ScVSb, (001) surface slab, slab thickness of about 13 Å, surface indexed in the ordered cell; DFT-HSE06; E$_{vac}$ − E$_F$ 3.6 eV
monoclinic RuTlOCl$_4$ (space group C2/m, no. 12), two-dimensional crystal, 2 monolayers; DFT-r2SCAN; E$_{vac}$ − E$_F$ 6.9 eV
rhombohedral Mg$_4$NiAu$_2$ (space group R$\bar{3}$m, no. 166), (10$\bar{1}$0) surface, 5.2 Å slab; vdW-DF-cx; E$_{vac}$ − E$_F$ 3.4 eV
SrIr2In2 (space group P4/nmm), (100) surface, 4.5 Å film; HSEsol; E$_{vac}$ − E$_F$ 3.1 eV
tetragonal Au$_2$AgIn (space group I$\bar{4}$m2, no. 119), (100) surface, 8.2 Å slab; r2SCAN+SOC; E$_{vac}$ − E$_F$ 4.5 eV
tetragonal La$_2$Pd$_2$Ge (space group P4/mbm, no. 127), (101) surface, 10.6 Å slab; DFT-PBEsol; E$_{vac}$ − E$_F$ 2.9 eV
monoclinic CaMg$_5$Sn$_6$ (space group C2/m, no. 12), (010) surface, 7.2 Å slab; DFT-r2SCAN; E$_{vac}$ − E$_F$ 4.0 eV
hexagonal LuPtSn (space group P$\bar{6}$2m, no. 189), (10$\bar{1}$0) surface, 6.4 Å slab; vdW-DF2; E$_{vac}$ − E$_F$ 3.9 eV
hexagonal Hf$_2$Si (dihafnium silicide) (space group P$\bar{6}$2m, no. 189), (10$\bar{1}$0) surface, 18.8 Å slab; DFT-r2SCAN; E$_{vac}$ − E$_F$ 3.9 eV
Mn3Fe3Ni4 (space group P4/mmm), (110) surface, 5.2 Å film; HISS; E$_{vac}$ − E$_F$ 4.1 eV
tetragonal SrRh$_2$Zn$_2$ (space group I4/mmm, no. 139), (100) surface, 8.5 Å slab; DFT-PBEsol; E$_{vac}$ − E$_F$ 3.9 eV
rhombohedral BaSrF$_2$ (space group R$\bar{3}$m, no. 166), (11$\bar{2}$0) surface, 8.8 Å slab; DFT-HSE06; E$_{vac}$ − E$_F$ 2.2 eV